Simulation summary

compound	system	theory	minimum Ru–Sb interatomic distance in charge state +3 [Å]	minimum Ru–Sb interatomic distance in charge state +2 [Å]	minimum Ru–Se interatomic distance in charge state -2 [Å]
antimonselite (antimony selenide)	interstitial ruthenium	HSE06	2.50	2.48	2.52